crystal & space group & method & result \\
\hline
Cs4NpF10 & I4/m & r²SCAN shifted to the HSE06 gap & refractive index in the long-wavelength limit 1.65; high-frequency relative permittivity 2.71; refractive index at 589 nm 1.42; optical birefringence (λ → ∞) 0.057; birefringence (λ = 589 nm) 0.205; direct absorption edge (α = 1 μm⁻¹) 1.70 eV \\
ordered GeSe0.5S0.5 & Pmc2_1, No. 26 & r²SCAN+rVV10 shifted to the HSE06 gap & refractive index in the long-wavelength limit 3.39; high-frequency relative permittivity 11.5; refractive index at 589 nm 4.26; optical birefringence (λ → ∞) 0.058; birefringence (λ = 589 nm) 0.351; direct absorption edge (α = 1 μm⁻¹) 2.01 eV \\
K2GeO2 & P-1 & r²SCAN shifted to the HSE06 gap & refractive index in the long-wavelength limit 1.81; high-frequency relative permittivity 3.26; refractive index at 589 nm 1.88; optical birefringence (λ → ∞) 0.072; birefringence (λ = 589 nm) 0.091; direct absorption edge (α = 1 μm⁻¹) 3.33 eV \\
Cs6VCl8 & Fm-3m & r²SCAN+U+rVV10 shifted to the HSE06 gap & refractive index in the long-wavelength limit 1.57; high-frequency relative permittivity 2.47; refractive index at 589 nm 1.59; Abbe number V_d 45; direct absorption edge (α = 1 μm⁻¹) 5.65 eV; computed absorption edge offset above E_g 2.48 eV \\
CsTbTe4 & P4/nbm & r²SCAN+rVV10 shifted to the HSE06 gap & refractive index in the long-wavelength limit 2.97; high-frequency relative permittivity 8.79; refractive index at 589 nm 3.97; optical birefringence (λ → ∞) 0.819; birefringence (λ = 589 nm) 1.866; direct absorption edge (α = 1 μm⁻¹) 1.94 eV \\
Ag2 As1 O4 Rb1 & I-42m, No. 121 & r²SCAN shifted to the HSE06 gap & refractive index in the long-wavelength limit 1.87; high-frequency relative permittivity 3.51; refractive index at 589 nm 1.92; optical birefringence (λ → ∞) 0.034; birefringence (λ = 589 nm) 0.039; direct absorption edge (α = 1 μm⁻¹) 2.95 eV \\
Sr2AmO4 (strontium americium oxide) & Pbam, No. 55 & r²SCAN shifted to the HSE06 gap & refractive index in the long-wavelength limit 1.94; high-frequency relative permittivity 3.77; refractive index at 589 nm 1.98; optical birefringence (λ → ∞) 0.055; birefringence (λ = 589 nm) 0.062; Abbe number V_d 30 \\
Al2 Fr2 O7 Sb2 & P-3m1, No. 164 & r²SCAN shifted to the HSE06 gap & refractive index in the long-wavelength limit 1.78; high-frequency relative permittivity 3.17; refractive index at 589 nm 1.82; optical birefringence (λ → ∞) 0.055; birefringence (λ = 589 nm) 0.065; Abbe number V_d 29 \\